Computed values

Task: estimate the r²SCAN+SOC result for orthorhombic Ba₄Mg₂CuAuSn₄ (Imm2).
Answer: mean density of states in a window of roughly ±0.4 eV centred on EF 0.674 states/eV per atom

Q: What does AM05 give for tetragonal VRh₂Sn intermetallic (I4/mmm)?
A: The mean density of states in a window of roughly ±0.4 eV centred on EF is 0.913 states/eV per atom, the spin polarization near EF is 53.52 % and the largest on-site spin moment is 1.169 μB.

Task: estimate the PBEsol result for orthorhombic hafnium vanadium boride (HfVB₄) (Pmmm) (1 + 1 superlattice).
Answer: mean density of states in a window of roughly ±0.4 eV centred on EF 0.371 states/eV per atom, GH 235.0 GPa, Young's modulus E in the Hill approximation 547.1 GPa, direction-averaged Drude plasma frequency 4.990 eV, mean ρ0 × λ over crystal directions 9.922 10⁻¹⁶ Ω m² and ν (Hill average) 0.164

Q: What does r2SCAN give for monoclinic La₃Pt₆CuAu₂ intermetallic (C2/m)?
A: The mean density of states in a window of roughly ±0.4 eV centred on EF is 0.303 states/eV per atom, the GH is 16.73 GPa, the Young's modulus E in the Hill approximation is 48.15 GPa, the maximum phonon frequency at Γ (simulation cell) is 163.4 1/cm, the enthalpy of mixing ΔH_mix from the P4/mmm end members LaPt₂Au and LaPt₂Cu is 3.242 meV per atom and the ν (Hill average) is 0.439.

Q: What does HSE06 give for cubic cadmium tin selenide (CdSn₃Se₄) (Pm-3m)?
A: The mean density of states in a window of roughly ±0.4 eV centred on EF is 0.091 states/eV per atom.

Q: What does WC give for trigonal W₂AgCuAl₈ intermetallic (P312)?
A: The mean density of states in a window of roughly ±0.4 eV centred on EF is 0.504 states/eV per atom.

Task: estimate the vdW-DF-cx result for monoclinic Rh₃Cu₆In₂Sn intermetallic (C2/m).
Answer: mean density of states in a window of roughly ±0.4 eV centred on EF 0.312 states/eV per atom

Task: estimate the LDA result for tetragonal Y₃PdLi₂ intermetallic (P4/mmm).
Answer: mean density of states in a window of roughly ±0.4 eV centred on EF 1.029 states/eV per atom

Task: estimate the r²SCAN+D4 result for Cu4AlGaS6 (Cm) (+2.4% biaxial strain in the (001) plane, other dimensions held).
Answer: mean density of states in a window of roughly ±0.4 eV centred on EF 0.540 states/eV per atom, ΔE vs. the undeformed cell 12.57 meV per atom and mean in-plane normal stress in the tension-positive convention 4.448 GPa

Task: estimate the LAK result for trigonal TiMo₃Se₂Te₆ (P3m1) (+2% uniaxial strain along [1-100]).
Answer: mean density of states in a window of roughly ±0.4 eV centred on EF 0.226 states/eV per atom

Q: What does BEEF-vdW give for monoclinic BaCaAu₂Ag₂ intermetallic (C2/m)?
A: The mean density of states in a window of roughly ±0.4 eV centred on EF is 0.362 states/eV per atom.

Task: estimate the LDA result for Ta3NbMo2C6 (P3m1).
Answer: mean density of states in a window of roughly ±0.4 eV centred on EF 0.402 states/eV per atom

Task: estimate the AM05 result for rhombohedral Ta₆CN₅ (R32).
Answer: mean density of states in a window of roughly ±0.4 eV centred on EF 0.320 states/eV per atom

Task: estimate the r2SCAN result for orthorhombic CoNiCuSn intermetallic (Pmmm).
Answer: mean density of states in a window of roughly ±0.4 eV centred on EF 0.788 states/eV per atom, maximum phonon frequency at Γ (simulation cell) 272.9 1/cm and enthalpy of mixing ΔH_mix from the P4/mmm end members Ni₂CuSn and Co₂CuSn 46.74 meV per atom

Q: What does MS0 give for Zr4C3P (Pm-3m)?
A: The mean density of states in a window of roughly ±0.4 eV centred on EF is 0.212 states/eV per atom and the enthalpy of mixing ΔH_mix from the Fm-3m end members ZrC and ZrP is 202.8 meV per atom.

Task: estimate the SCAN result for InYAl4 (P-3m1).
Answer: mean density of states in a window of roughly ±0.4 eV centred on EF 0.467 states/eV per atom